Simulation summary

C on Al's site in GaAl3P4 (P-43m) (an ordered alloy) was studied in r2SCAN, where its Bader charge of the C atom in charge state +1 equals -1.07 e, its Bader charge of the C atom in charge state 0 equals -1.42 e and its Bader charge of the C atom in charge state -1 equals -1.75 e. C on Te's site in BiSbTe3 (P2/m) (an ordered alloy, on the 1a site with 4 Sb + 2 Bi neighbours at a mean 3.21 Å) was studied in r2SCAN+rVV10, where its Bader charge of the C atom in charge state -2 equals -1.40 e.